Computed values

compound & system & theory & remark & harmonic wavenumber [cm-1] \\
\hline
α-quartz silicon(IV) oxide & $\mathrm{Ga_{Si}}$-$\mathrm{C_{Si}}$ pair, charge 0, C1 symmetry, local vibrational mode: the 2nd highest of 2 & RPBE at r2SCAN's lattice & its lab check passed, but had no case like this & 1332 \\
Si(100)-(2×1) with coadsorbed NH$_2$ and H (one pair per dimer, all NH$_2$ along one edge of the dimer row) & gain peak (mostly the antisymmetric N-H stretch of NH2 bonded to Si) in the infrared difference spectrum (after less before, reacting groups only, field normal to the surface, 20 cm-1 line width) of the step N-H* + HfCl4 → N-HfCl3* + HCl, 1.2 nm² cell & r2SCAN+rVV10 & the product may have lower forms & 3584 \\